- NbWO4 (Cmmm), +0.75% uniaxial strain along [100]: PET-OMAD-S (machine-learned potential) strain energy 1.232 meV atom⁻¹, uniaxial stress σ (positive in tension) 4.581 GPa
- SnBi (I-4m2), +2.4% biaxial strain in the (100) plane: GGA-PBEsol (remark: doubtful) strain energy 3.187 meV atom⁻¹